Computed values

With the study of adsorption in the RPA (on RPBE's orbitals and structures), we obtain for the (101) surface plane of MgIrGa (I2_12_12_1, orthorhombic) a RPA energy of CO bound to a single surface atom minus that at its lowest-energy other site of 0.38 eV.
With r2SCAN+rVV10, we obtain for CuGa2AsSe2 (I-4m2) a bulk elastic modulus of 73 GPa.
With r2SCAN+rVV10, we obtain for CaSn2P2 (P63/mmc) a total magnetic moment per atom of 0.0 Bohr magnetons per atom.
With PBEsol against the same mixture relaxed again, we obtain for Mg4NiCu (P6_222, hexagonal) (compare: mixture) a formation energy with respect to competing phases (PBEsol) of -4 meV atom⁻¹.
With r²SCAN, we obtain for Hf3Ir (I-42m, tetragonal) an E_form of -0.6 eV/atom.
Calculations on the (10-14) surface plane of DyPtAs (P6_3/mmc, hexagonal) with r²SCAN yield a workfunction of 3.9 eV.
Calculations on WRu7 (P-6m2, hexagonal) with r²SCAN yield a mean atomic volume of 14 Å^3/atom.
With r²SCAN, we obtain for Y16Rh15Cd (Fm-3m, cubic) a ρ of 7.88 g cm⁻³, a decomposition energy ΔEd (compound minus competing phases) of 13 meV atom⁻¹, a cohesive energy of the solid of 5.47 eV/atom and a N(EF) of 0.43 per eV per atom.
Calculations on θ-CuGa2 with r²SCAN yield an E_form of -0.1 eV/atom.
With r2SCAN, against HSE06's band edges, we obtain for O_i in zircon (ZrSiO4) a donor level below the CBM of 5.48 eV, an acceptor level above the VBM of 3.08 eV and a deepest defect energy level (above the VBM or below the CBM, whichever is closer) of 3.08 eV.
With HSE06, we obtain for HgGa4Sb4Te (R3m) a computed direct band gap of 0.45 eV, a ρ of 6.04 g cm⁻³ and a decomposition energy ΔEd (compound minus competing phases) of 7 meV atom⁻¹.
Calculations on Y3TaN4 (Cmmm) with r2SCAN+rVV10 yield a total magnetic moment per atom of 0.0 Bohr magnetons per atom.
Calculations on Ca3Pd6Sn5 (Pmmn) with r²SCAN yield a total magnetic moment per atom of 0.0 Bohr magnetons per atom.
With r²SCAN, we obtain for the (331) surface of Ta3In (Fm-3m) a surface formation energy of 2.2 J/m2.
Calculations on MoTeSe (Pnma) with r2SCAN+D4 yield a mean atomic volume of 24 Å^3/atom.
With HSE06, we obtain for AlTeI (P2_1/c, monoclinic) a mean atomic volume of 40 Å^3/atom.
With r²SCAN, we obtain for YNbN2 (Pnma, orthorhombic) a bulk elastic modulus of 223 GPa.
Calculations on the (201) surface of Sr3CuGe2 (Pnma) with r2SCAN+rVV10 yield a workfunction of 3.0 eV.
With HSE06, we obtain for CuPt-ordered InGaP2 (R3m, rhombohedral) a total magnetic moment per atom of 0.0 Bohr magnetons per atom.
With HSE06, we obtain for Ag2BeSnSe4 (I-42m, tetragonal) a computed direct band gap of 0.73 eV and a computed E_gap with SO coupling of 0.63 eV.
Calculations on Sc(SeO3)Cl (Pnma, orthorhombic) with r2SCAN+rVV10 yield a total magnetic moment per atom of 0.0 Bohr magnetons per atom.
With r2SCAN+U, we obtain for H_i in Ca2Nd2FeNb3O14 (P2/c, monoclinic) (remark: 4f moments left out) a H–host binding energy for a single guest atom of -0.16 eV, a relaxation volume Ω_rel of an interstitial hydrogen atom of 7.6 Å3 and a net spin moment change of the simulation cell after inserting one hydrogen atom of 1 μ_B.
With r²SCAN, we obtain for Hf4MoIr3 (I4/mmm, tetragonal) an E_form of -0.9 eV/atom.
Calculations on Cu2CoO4 (Fd-3m, cubic) with r2SCAN+U yield a ρ of 5.90 g cm⁻³, a decomposition energy ΔEd (compound minus competing phases) of 81 meV atom⁻¹ and a N(EF) of 0.03 per eV per atom.